Simulation summary

PBEsol predicts that the band of the bend of CH bonded to two C and Hf (the 5th highest in wavenumber of 6 such; 4 modes per cell) at the reacting site before the step O-Hf(C5H5)2Cl* + H2O → O-Hf(C5H5)2(OH)* + HCl (earlier: HfCp2Cl2 binds at O-H and loses Cl as HCl) on low-cristobalite SiO2(101) (single-silanol coverage: 4.9 nm⁻²) (1.6 nm² cell) (remark: not checked against measurements) has an infrared intensity (per cell, field normal to the surface) of 36 km/mol.
r²SCAN+rVV10 gives the band of the O-H stretch of OH bonded to two Zn (one mode per cell) at the reacting site after the step O-H* + O-AlMe2* → (O)2AlMe* + CH4 (earlier: AlMe3 monomer binds at O-H and loses Me as CH4) on amorphous InGaZnO4 with 6.9 OH per nm² (1.2 nm² cell) (remark: one small patch, and a learned potential made the glass; the product may have lower forms) a mean length of the stretching bonds of 0.967 Å.
r²SCAN gives substitutional zirconium on the lanthanum site complexed with substitutional nitrogen on the oxygen site in hexagonal La2O3 (P-3m1, #164) (in its lowest form at each charge) (remark: not checked against measurements) a relaxation volume (charge +3, Fermi level at the valence band top) of 4.7 Å³ and a relaxation volume (charge +3, Fermi level at the conduction band bottom) of 5.5 Å³.
PBEsol on HSE06 geometries gives substitutional magnesium on the gallium site complexed with substitutional hafnium on the gallium site in monoclinic Ga2O3 (charge +1, spin 1/2, on the Ga site with 6 O at a mean 2.00 Å and the Ga site with 6 O at a mean 2.00 Å, about C1 symmetry, nucleus: Mg with 6 O at 1.98 to 2.12 Å, part of the defect, 2.12 Å from the atom with the most spin) (remark: the isotropic part lacks core polarization) an isotropic ²⁵Mg hyperfine coupling a of 1.88 MHz and an axial ²⁵Mg hyperfine coupling b (A∥ = a + 2b) of -0.15 MHz.
r²SCAN predicts that a Zn atom (bonded to 4 O; 2.92 Å from the defect) at an O vacancy (charge +2; the missing O was bonded to 1 In and 2 Ga; nearest metals Ga at 2.4 Å, In at 2.5 Å, Ga at 2.5 Å, Zn at 2.9 Å and Zn at 3.3 Å) in amorphous InGaZnO_x (In/Ga/Zn molar ratio 1/3/2) (remark: not checked against measurements; a learned potential made the glass; without the cell's charged background, about 0.2 eV higher per unit of positive charge; with the core hole its sign may differ) has an initial-state Zn 1s binding-energy shift (relative to its element's mean in the defect-free film) of -0.25 eV and an initial-state Zn 1s binding-energy shift (relative to the same atom without the defect) of 0.14 eV.
rev-vdW-DF2 gives an ordered monolayer of the thiol C6H5F9S (R-SH → RS* + ½ H2, R = 1H,1H,2H,2H-perfluorohexyl) on Co(0001) (clean surface) (3.17 molecules per nm², 1 per cell) (remark: this kind of calculation missed its lab check) a monolayer thickness (from the uncoated surface's top atom to the molecules', not counting H) of 8.4 Å.
a mean-field microkinetic model on r²SCAN+rVV10//rev-vdW-DF2 (worse than guessing on published processes) predicts that thermally activated ALD of NiAl on aluminum-terminated NiAl(100) with Ni(CH2CHCH2)2 in the first half-cycle and Al(CH3CH(CH2)CH3)3 in the second (doses: 10 Pa for 2 s then 100 Pa for 10 s, with 5 s purges) (remark: this model missed its lab check; growth from the precursor alone may be false; the model has no sink for the precursor's carbon, so any that stays limits growth; no growth of NiAl, with solid C favoured; that may be false, as this functional puts deposition too far uphill; the co-reactant alone keeps depositing its own metal; a gap in growth may be false, as a full layer can jam in the model) has a net Al growth per cycle (100 °C) of 0.00 atoms/nm², a net Ni growth per cycle (100 °C) of 0.00 atoms/nm², a net Al growth per cycle (200 °C) of 0.00 atoms/nm², a net Ni growth per cycle (200 °C) of 0.00 atoms/nm², a net Al growth per cycle (300 °C) of 0.0062 atoms/nm² and a net Ni growth per cycle (300 °C) of 0.00 atoms/nm².
HSE06 ΔSCF on r²SCAN geometries gives a hydroxyl's O at interstitial H (charge +1) in amorphous InGaZnO_x (In/Ga/Zn molar ratio 2/2/1) (remark: a learned potential made the glass; without the cell's charged background, about 0.2 eV higher per unit of positive charge; some sites include a lasting rearrangement of the glass) a core-level O 1s binding-energy shift (relative to its element's mean in the defect-free film, mean over the 4 sites where it's bonded to 3 In) of 1.09 eV.
r²SCAN predicts that an In atom (bonded to 5 O and 1 H; to 6 O without the defect; 1.92 Å from the defect) at an O vacancy holding one H (charge -1; as H on metal; the missing O was bonded to 2 In and 2 Zn; nearest metals Zn at 1.9 Å, In at 2.2 Å, In at 2.3 Å, Zn at 2.3 Å and Zn at 3.0 Å) in amorphous InGaZnO_x (In/Ga/Zn molar ratio 3/1/1) (remark: not checked against measurements; a learned potential made the glass; it may ionize in a larger cell; metals trap two of the electrons, and in HSE06 such forms are almost never as stable as charge +1; without the cell's charged background, about 0.2 eV higher per unit of positive charge; with the core hole its sign may differ) has an initial-state In 1s binding-energy shift (relative to its element's mean in the defect-free film) of 0.14 eV and an initial-state In 1s binding-energy shift (relative to the same atom without the defect) of 0.14 eV.
HSE06 on r²SCAN geometries predicts that an O atom (bonded to 1 Ga and 2 Zn; 3.24 Å from the defect) at an O vacancy (charge +2; the missing O was bonded to 1 Ga and 2 Zn; nearest metals Zn at 2.0 Å, Zn at 2.7 Å, Ga at 2.7 Å, Zn at 2.8 Å and Zn at 3.0 Å) in amorphous Ga-Zn mixed oxide with a molar Ga-to-Zn ratio of 1:5 (remark: such values missed their lab check; a learned potential made the glass; includes a lasting rearrangement of the glass; the sign means little, as η is near 1) has a quadrupole coupling C_Q of ¹⁷O of -3.99 MHz.
r²SCAN gives Si at the Σ5 (210)[001] symmetric tilt grain boundary in fcc Al (substituting on the most open Al site, one solute atom per 0.89 nm²) (remark: this method missed its lab check) a segregation energy from a substitutional site in bulk Al (negative if bound) of 0.05 eV.
LAK on r²SCAN geometries gives a Ga atom (bonded to 4 O at 1.82 to 1.90 Å) in amorphous In-Ga-Zn oxide (In:Ga:Zn = 1:1:2) (defect-free, quenched sample 8) (remark: such values missed their lab check; a learned potential made the glass) a quadrupole coupling C_Q of ⁷¹Ga of 10.4 MHz.
LDA on r²SCAN+rVV10 geometries gives Si substituting for Hf paired with an O vacancy at the 180° domain wall on (100) in polar orthorhombic (Pca2₁) HfO2 (with the tetragonal pattern reversed and the polar layers in register, charge 0, defect at (0, 0, 0) and (0.25, -0.25, 0.25) of the non-polar parent's cell, 3-fold O site, one defect per 51 Å² of wall, wall moving with oxygen crossing the cation plane) (remark: not checked against measurements) a barrier for the same area of wall without the defect of 0.124 eV.
r²SCAN + transition-state theory predicts that O interstitial in amorphous Ga-Zn-O (Ga:Zn = 1:1) (mean over sites) (remark: a learned potential made the glass; not checked against measurements; it may sooner change its charge at most sites; a lower hop is often missed) has a log10 of the lowest-barrier hop's rate per second (charge 0, the O-O bond passes to another pair of O, at 100 °C) of 0.0, a log10 of the lowest-barrier hop's rate per second (charge 0, the O-O bond passes to another pair of O, at 250 °C) of 3.7 and a log10 of the lowest-barrier hop's rate per second (charge 0, the O-O bond passes to another pair of O, at 400 °C) of 5.8.
r²SCAN+rVV10 gives AlEt3 adsorbed on Si(100)-(2×1), with one F on each dimer atom (coverage 0.85 per nm², reacted: split into AlC4H10F (with F from the surface, on F) and C2H5 (on Si), 1 Al-C bond opened) (remark: not checked against measurements; counts from the monomer, though the vapour can be largely dimers; other products may be lower) a reactive adsorption energy from the gas (negative if exothermic) of -2.48 eV.
ωB97M-V//r²SCAN+rVV10 predicts that the etch step HF(g) → F (on 1 Ti) + H (on 1 O), with the surface's Ti-F formed (HF splitting its H-F bond, starting over Ti and O) on fluorinated anatase TiO2(001) slab, terminal F density 4.7 nm⁻² (1.28 nm² cell) (remark: not checked against measurements) has an activation barrier (from the adsorbed state) of 0.11 eV, a transition-state energy (relative to the separated reactants) of -0.21 eV, a reverse barrier of 0.67 eV and an overall barrier (largest rise from any state to a later one) of 0.11 eV.